a-SiO2 with an OH site density of 4.1 sites/nm², reaction O-H* + MoO2Cl2 → O-MoO2Cl* + HCl at a full inhibitor layer of (3-aminopropyl)triethoxysilane (bound by APTES + H* → SiC7H18NO2* + C2H6O; 1.4 per nm²), surface cell area 1.45 nm², p = 10 Pa; transition-state theory on HSE06-D3(BJ)//r2SCAN+rVV10 (remark: not checked against measurements; an unconfirmed saddle; one patch of a glass that a learned potential made; the slab has a lower form; with estimated vibrations); Arrhenius activation energy at 400 °C, relative to the adsorbed state: 1.15 eV; log10 of the rate constant from the adsorbed state in s⁻¹ at 400 °C: 4.6; log10(k_−1/s⁻¹) for the reverse step at 400 °C: 12.0; base-10 logarithm of the reactive sticking coefficient, 400 °C: -6.2
non-crystalline Si3N4 with 4.3 surface NH2 and 4.3 surface NH per square nanometer, reaction N-H* + SiH3(nBu) → N-SiH2(nBu)* + H2 (SiH3(nBu) = butylsilane), surface cell area 1.16 nm², p = 10 Pa; transition-state theory on ωB97M-V//r2SCAN+rVV10 (remark: r2SCAN+rVV10 missed its lab check on sticking probabilities; its edge-sharing tetrahedra may be unusually reactive; one patch of a glass that a learned potential made; the slab has a lower form); Arrhenius activation energy at 250 °C, relative to the adsorbed state: 1.58 eV; log10 of the rate constant from the adsorbed state in s⁻¹ at 250 °C: -3.6; log10(k_−1/s⁻¹) for the reverse step at 250 °C: -8.7; base-10 logarithm of the reactive sticking coefficient, 250 °C: -14.6
a-Al2O3 with an OH site density of 7.2 sites/nm², reaction O-H* + SiMe3(NMe2) → O-SiMe3* + HNMe2 (SiMe3(NMe2) = (dimethylamino)trimethylsilane), surface cell area 1.11 nm², p = 10 Pa; transition-state theory on rev-vdW-DF2//r2SCAN+rVV10 (remark: this method missed its lab check on sticking probabilities; a higher saddle may lie on the way; one patch of a glass that a learned potential made; the saddle may be that of another motion; the slab has a lower form); Arrhenius activation energy at 250 °C, relative to the adsorbed state: 0.75 eV; log10 of the rate constant from the adsorbed state in s⁻¹ at 250 °C: 5.9; log10(k_−1/s⁻¹) for the reverse step at 250 °C: 13.0; base-10 logarithm of the reactive sticking coefficient, 250 °C: -5.7
pristine Ru(0001), reaction MoCl5 → MoCl4* + Cl* at a full inhibitor layer of (dimethylamino)trimethylsilane (bound by SiMe3(NMe2) → SiC5H14N* + ½ H2; 1.9 per nm²), less one molecule per cell,, surface cell area 1.57 nm², p = 10 Pa; transition-state theory on optB88-vdW//r2SCAN+rVV10 (remark: not checked against measurements; its electronic state is in doubt; with estimated vibrations); Arrhenius activation energy at 400 °C, relative to the adsorbed state: 0.49 eV; log10 of the rate constant from the adsorbed state in s⁻¹ at 400 °C: 9.5; log10(forward TOF / s⁻¹) at 400 °C, without the back reaction: 4.1